DFT results

compound; symmetry; functional; remark; energy of mixing from SrMg2H6 and SrCd2H6 in the P-31m structure [meV/atom]
SrMgCdH6; P312; PET-OMat-S+D3(BJ) (machine-learned potential); doubtful: the cell and its end members may not have kept one structure; -0.257